Computed values

With r²SCAN+U, we obtain for PtCoY₂O₆ (space group P2₁/c, #14) an Y 4d orbital occupancy per atom of 1.2, a centre of gravity of the occupied Y 4d states with respect to the top of the valence band of -3.91 eV, a Co 3d orbital occupancy per atom of 7.2, a centre of gravity of the occupied Co 3d states with respect to the top of the valence band of -2.90 eV, a Pt 5d orbital occupancy per atom of 7.7 and a centre of gravity of the occupied Pt 5d states with respect to the top of the valence band of -3.90 eV.
With DFT-r2SCAN, we obtain for Sn₂Nb₃ZrC₂ (space group P3m1, #156) a NN Nb–C separation of 2.21 Å, a NN Zr–C separation of 2.29 Å and a NN Nb–Sn separation of 2.98 Å.
Calculations on Ga₃Co₂Zr (space group Cmcm, #63) with DFT-r2SCAN yield a g(EF) of 0.49 per eV per atom.
With DFT-r2SCAN, we obtain for AlSr₂ (space group C2/m, #12) a stiffness matrix element C11 of 33.5 GPa, a stiffness matrix element C12 of 7.5 GPa, a stiffness matrix element C13 of 12.1 GPa, a stiffness matrix element C22 of 48.7 GPa, a stiffness matrix element C23 of 10.5 GPa and a stiffness matrix element C33 of 31.0 GPa.
Calculations on Bi₃O₁₄P₃ (space group C2, #5) with DFT-r2SCAN yield an electron DOS mass mde of 15 mₑ, an effective density of states for electrons at T = 300 K of 1.5e+21 cm⁻³, an energy of the next same-spin conduction band above the lowest conduction band of 0.14 eV, a spin splitting between the conduction band edges of 1.79 eV, a valence-band density-of-states effective mass of 16 mₑ and an effective valence band density of states (300 K) of 1.6e+21 cm⁻³.
Calculations on Ba₃O₅C (space group I4/mcm, #140) with DFT-r2SCAN yield an electron effective mass of 0.78 mₑ.
With DFT-r2SCAN, we obtain for ordered Ta₀.₇₅Nb₀.₂₅Mn (space group Pmmm, #47) a Bader volume averaged over Ta sites of 14.6 Å³, a Bader volume averaged over Nb sites of 13.9 Å³ and a Bader volume averaged over Mn sites of 13.8 Å³.
Calculations on Sn₂AlAu₈ (space group C2/m, #12) with DFT-r2SCAN yield a Sn 5p orbital occupancy per atom of 2.7 and a normalized first moment of the occupied Sn 5p projected density of states about EF of -3.60 eV.
With DFT-r2SCAN, we obtain for the 193Ir Mössbauer spectrum of Hf3Ir2Zn (space group Cmmm) an iridium isomer shift referenced to metallic iridium of 1.52 mm/s.
With DFT-r2SCAN, we obtain for Ga₆ZnAg₃ (space group P3̄m1, #164) an average Ag Bader charge of -0.16 e, an average Zn Bader charge of 0.10 e and an average Ga Bader charge of 0.06 e.
Calculations on ZnCo₂ZrY (space group Imm2, #44) with r²SCAN+SOC yield an orbital magnetic moment of cobalt with spins along the b axis of 0.048 μ_B and an orbital moment of Co for c-axis magnetisation of 0.051 μ_B.
Calculations on CoMgK₂F₆ (space group P4/mmm, #123) with r²SCAN+U yield an energy above the convex hull of 2 meV atom⁻¹ and a ρ_calc of 3.51 g/cm³.